[PBEsol on HSE06 geometries] zinc(II) oxide, nitrogen at the oxygen position (N_O), charge state +1, total spin 1, approximate point group C1 (remark: such values missed their lab check; this charge is never the stable one; not corrected for spin contamination): zero-field splitting D (spin-spin part only) = 15642 MHz, size of the zero-field splitting E (spin-spin part only) = 484 MHz
[r2SCAN on HSE06 geometries] 4H-silicon carbide, oxygen at the carbon position next to a silicon-site vacancy (O_C–V_Si), 4H crystal, complex on hexagonal (h) carbon and cubic (k) silicon sites, Q = +1, electron spin 3/2, roughly Cs geometry (remark: such values missed their lab check; a state with opposed spins is lower; not HSE06's ground state; not corrected for spin contamination; values under 150 MHz may be the supercell's): zero-field splitting D (spin-spin part only) = 1423 MHz, size of the zero-field splitting E (spin-spin part only) = 3 MHz
[HSE] alpha-aluminum oxide, carbon at the oxygen position next to nitrogen at the oxygen position (C_O–N_O), charge state +1, total spin 1, approximate point group C1 (remark: such values missed their lab check; the ground state is unsure; not corrected for spin contamination; values under 150 MHz may be the supercell's): zero-field splitting D (spin-spin part only) = 13770 MHz, size of the zero-field splitting E (spin-spin part only) = 77 MHz
[HSE] hafnium orthosilicate (I4₁/amd), silicon-site vacancy (V_Si), charge state 0, total spin 1, approximate point group C1 (remark: such values missed their lab check; a lower, rearranged state exists; the state is in doubt; not corrected for spin contamination): zero-field splitting D (spin-spin part only) = 55133 MHz, size of the zero-field splitting E (spin-spin part only) = 291 MHz
[HSE] magnesia, nitrogen at the oxygen position (N_O), +1 charge state, S = 1, nearly D3d (remark: such values missed their lab check; not corrected for spin contamination): zero-field splitting D (spin-spin part only) = 37561 MHz, size of the zero-field splitting E (spin-spin part only) = 0.00 MHz
[r2SCAN on HSE06 geometries] IGZO (P2/m), nitrogen at the oxygen position (N_O), Ga/Zn order: rows, defect charge: +1, spin S: 1, site: O (2 × Ga, 2 × Zn, d_avg = 1.99 Å), approx. point group: Cs (remark: such values missed their lab check; this charge is never the stable one; not corrected for spin contamination): zero-field splitting D (spin-spin part only) = 30931 MHz, size of the zero-field splitting E (spin-spin part only) = 1557 MHz
[r2SCAN on HSE06 geometries] α-quartz germania (P3₁21), nitrogen at the oxygen position (N_O), charge state +1, total spin 1, approximate point group C1 (remark: such values missed their lab check; a lower, rearranged state exists; not corrected for spin contamination): zero-field splitting D (spin-spin part only) = 51802 MHz, size of the zero-field splitting E (spin-spin part only) = 305 MHz
[r2SCAN on HSE06 geometries] cubic diamond (carbon), vacancy (V_C), charge q = -2, electron spin 1, symmetry ≈ C_3v (remark: such values missed their lab check; not corrected for spin contamination): zero-field splitting D (spin-spin part only) = 3218 MHz, size of the zero-field splitting E (spin-spin part only) = 0.00 MHz
[PBEsol on HSE06 geometries] silicon, substitutional magnesium (Mg_Si), charge q = 0, electron spin 1, symmetry ≈ C_3v (remark: such values missed their lab check; not corrected for spin contamination): zero-field splitting D (spin-spin part only) = 357 MHz, size of the zero-field splitting E (spin-spin part only) = 0.00 MHz
[r2SCAN on HSE06 geometries] aluminum nitride, carbon at an interstitial site (Cᵢ), q = 0, S = 1, approx. Cs point group (remark: such values missed their lab check; the ground state is unsure; not corrected for spin contamination; values under 150 MHz may be the supercell's): zero-field splitting D (spin-spin part only) = 12393 MHz, size of the zero-field splitting E (spin-spin part only) = 131 MHz
[HSE] rutile (titania), titanium-site vacancy (V_Ti), charge state 0, total spin 1, approximate point group C1 (remark: such values missed their lab check; the state is in doubt; not corrected for spin contamination): zero-field splitting D (spin-spin part only) = 56217 MHz, size of the zero-field splitting E (spin-spin part only) = 460 MHz